{"formula": "reactant complex of the gas-phase oxidative addition MoHCp(CO)2 + HCl → MoH2CpCl(CO)2", "case": "in the singlet electronic state", "xc": "PBE0-D3(BJ)//ωB97X-D3(BJ)", "remark": "not checked against measurements", "enthalpy relative to the separated reactants at 298 K [kJ/mol]": -58.4}
{"formula": "the reactant complex of the gas-phase protolysis MoH2(EtCp)2 + CH3OH → MoH2(CH3O)(EtCp) + EtCpH", "case": "singlet; EtCpH: 1-ethylcyclopentadiene", "xc": "PBE0-D3(BJ)//ωB97X-D3(BJ)", "remark": "not checked against measurements", "enthalpy relative to the separated reactants at 298 K [kJ/mol]": -30.5}